Calculated properties

r²SCAN predicts that CuBaSi2P3 [P21/m] has a volumetric mass density of 3.80 g/cm³, a decomposition energy ΔEd (compound minus competing phases) of 9 meV atom⁻¹ and an E_coh of 4.22 eV per atom.
r²SCAN gives Bi2PbSr4Rb2 [I4/mmm] a volume of 46.6 Å³ per atom.
r2SCANh predicts that SnTiPb2O6 [P4mm] has a formation energy from the elements of -2.05 eV per atom.
GGA-PBE gives PtIrHf [P63/mmc] a net magnetic moment μ of 0.00 μB/atom.
HSE predicts that pyrite-type NiAs2 [Pa-3] has a computed electronic band gap of 0.00 eV. Experimentally, NiAs2 (β, rammelsbergite, marcasite type, Pnnm) has a band gap of 0.05 eV (ceramic, approximate thermal gap from 400-500 K data, sintered sample, resistivity versus temperature).
r2SCAN+U gives Fe3CaO6 [C2/m] a volumetric mass density of 3.96 g/cm³ and a decomposition energy ΔEd (compound minus competing phases) of 93 meV atom⁻¹.
r²SCAN gives AlTlF6 [Imma] a volume of 18.4 Å³ per atom.
r²SCAN predicts that brannerite-type V2MgO6 [C2/m] has a volumetric mass density of 3.65 g/cm³, a decomposition energy ΔEd (compound minus competing phases) of -4 meV atom⁻¹ and an E_coh of 5.78 eV per atom.
r2SCAN+rVV10 gives Pb2K2S3 [C2/c] a volume of 31.4 Å³ per atom.
r²SCAN gives FeLiO2 [Cccm] a maximum magnetic moment on an individual atom of 3.87 Bohr magnetons, a magnetization of 0.00 T and an energy by which FM order is favored over the best competing order of -111.1 meV per magnetic atom. Measurements on FeLiO2 (tetragonal, I41/amd) find an ordered moment of 4.5 μB (for Fe, 77 K).
r²SCAN predicts that LuSr2SbO6 [R-3] has a volume of 13.8 Å³ per atom.
r²SCAN predicts that Mn3Ta3SiB2 [P-62m] has an elastic shear modulus of 192.5 GPa and a Young modulus of 471 GPa.
r²SCAN predicts that TcReTi2 [Fm-3m] has a net magnetic moment μ of 0.00 μB/atom.
rev-vdW-DF2 gives SnSbAsTe [R3m] a volume of 29.1 Å³ per atom.
r2SCAN+D4 gives BiSbTe2Se [R-3m] a net magnetic moment μ of 0.00 μB/atom.
GGA-PBE predicts that MnP-type CrAs has a volumetric mass density of 6.80 g/cm³, a decomposition energy ΔEd (compound minus competing phases) of -28 meV atom⁻¹, an E_coh of 3.75 eV per atom and a DOS at EF of 0.42 per eV per atom. Measurements on it find a density of 6.81 g/cm³ (B31 (MnP type)).
r2SCAN+U, with Eu²⁺ and U = 5 eV gives WTaEuO6 [P4mm] (U: 5, valence: 2) an uppermost filled 4f level position calculated with r2SCAN + Hubbard U of -1.1 eV and a lowest empty 4f level in r2SCAN+U of 9.6 eV.
diffusion Monte Carlo on cohesion (with LDA's fixed nodes, against r2SCAN) gives T2-MgAl2C2 [P-3m1] a DMC correction to the cohesive energy of -0.08 eV per atom.
r2SCAN+U predicts that Cr3AgO8 [C2/m] has a formation energy from the elements of -1.65 eV per atom.
r2SCAN+U gives NiNd2KO5 [Immm] a volume of 14.4 Å³ per atom.
PBE force theorem, Monte Carlo predicts that CoFeLu [Imma] (transition: Curie) has a Curie temperature from the magnetic force theorem of 832 K.
r²SCAN predicts that SrEuC2O6 [Pmm2] has a volume of 11.6 Å³ per atom.
r2SCAN+rVV10 predicts that SnRbCl3 [P21/c] has a computed minimum direct band gap of 3.15 eV.
optB86b-vdW gives AgBiSBr2 [Cmcm] a volume of 25.9 Å³ per atom.